Calculated properties

| Compound | Case | Method | Remark | Initial-state chemical shift of the O 1s binding energy from its mean in the defect-free film [eV] | ΔE<sub>B</sub>(O 1s, initial state) with respect to the same site in the defect-free cell [eV] |
|---|---|---|---|---|---|
| underdense amorphous InGaZnO<sub>4</sub> of density 5.24 g/cm³ | O atom (bonded to 2 In and 1 Zn; 3.95 Å from the defect) at interstitial H (charge +1; as a hydroxyl; nearest metals Zn at 2.4 Å, Zn at 2.5 Å, In at 2.7 Å, Ga at 3.5 Å and In at 3.6 Å) | r2SCAN | not checked against measurements; a learned potential made the glass; without the cell's charged background, about 0.2 eV higher per unit of positive charge; with the core hole its sign may differ | -0.13 | 0.91 |